Simulation summary

TiCuLa$_{2}$S$_{6}$ in Fm$\bar{3}$m, no. 225 by GGA-PBEsol → formation energy from the elements -1.35 eV per atom
SnCdSe$_{2}$ in P4mm, no. 99 by r2SCAN meta-GGA (remark: doubtful: it includes the strain energy of another functional's geometry) → formation energy from the elements -0.29 eV per atom
Sn$_{2}$SiGe$_{3}$ in P3m1, no. 156 by vdW-DF (remark: doubtful: it includes the strain energy of another functional's geometry) → formation energy from the elements 0.16 eV per atom
ZnZr$_{2}$ in I4/mmm, no. 139 by r2SCAN meta-GGA (remark: doubtful: it includes the strain energy of another functional's geometry) → formation energy from the elements -0.20 eV per atom
NiIr in Cmmm, no. 65 by r2SCAN meta-GGA → formation energy from the elements 0.24 eV per atom
AlGa$_{2}$In$_{3}$Sb$_{6}$ in C222, no. 21 by GGA-PBE (remark: doubtful: it includes the strain energy of another functional's geometry) → formation energy from the elements -0.13 eV per atom
CdSc2SnO6 in P-3m1 by MACE-MPA-0+D3(BJ) (machine-learned potential) → formation energy from the elements -2.48 eV per atom
Al$_{3}$YLu$_{2}$O$_{9}$ in Cmmm, no. 65 by DFT-LDA (remark: doubtful: it includes the strain energy of another functional's geometry) → formation energy from the elements -3.49 eV per atom
double perovskite BiCuCs$_{2}$Cl$_{6}$ in Fm$\bar{3}$m, no. 225 by r2SCAN meta-GGA → formation energy from the elements -1.56 eV per atom
Si5C4Ge in I-4 by rSCAN (remark: doubtful: it includes the strain energy of another functional's geometry) → formation energy from the elements 0.01 eV per atom
Ni$_{2}$PdCoGe$_{4}$ in Pm, no. 6 by PET-OMat-S (machine-learned potential) → formation energy from the elements -0.30 eV per atom
CuNaK$_{3}$Cl$_{6}$ in R$\bar{3}$m, no. 166 by r2SCAN meta-GGA → formation energy from the elements -1.73 eV per atom
TaTi in R$\bar{3}$m, no. 166 by SCAN (remark: doubtful: it includes the strain energy of another functional's geometry) → formation energy from the elements 0.15 eV per atom
GeCO$_{4}$ in P2$_{1}$, no. 4 by GGA-PBEsol → formation energy from the elements -1.34 eV per atom
Na2MnGe2O6 in Fdd2 by PBE+U → formation energy from the elements -2.13 eV per atom
SnSiO$_{4}$ in P$\bar{3}$m1, no. 164 by GGA-PBE (remark: doubtful) → formation energy from the elements -1.84 eV per atom
BaGe$_{6}$N$_{8}$ in Imm2, no. 44 by AM05 (remark: doubtful: it includes the strain energy of another functional's geometry) → formation energy from the elements -0.27 eV per atom
2H-VSe2 in P63/mmc by PBE+D3(BJ) → formation energy from the elements -0.69 eV per atom
NbScO$_{4}$ in P$\bar{4}$m2, no. 115 by optB86b-vdW (remark: doubtful: it includes the strain energy of another functional's geometry) → formation energy from the elements -3.12 eV per atom
CoRhIr2Cu2 in Pmm2 by GGA-PBEsol → formation energy from the elements 0.13 eV per atom
InGa4As5 in I-4 by MACE-MPA-0 (machine-learned potential) → formation energy from the elements -0.32 eV per atom
ZrO2 in P3121 by r2SCAN meta-GGA (remark: doubtful: it includes the strain energy of another functional's geometry) → formation energy from the elements -3.38 eV per atom; vs observed: ZrO2 (monoclinic, P21/c): formation enthalpy = -1080 kJ/mol (298 K)
NbTiCN in R3m, no. 160 by LAK (remark: doubtful: it includes the strain energy of another functional's geometry) → formation energy from the elements -1.07 eV per atom
PbTe$_{3}$S in Cm, no. 8 by optB88-vdW (remark: doubtful: it includes the strain energy of another functional's geometry) → formation energy from the elements -0.10 eV per atom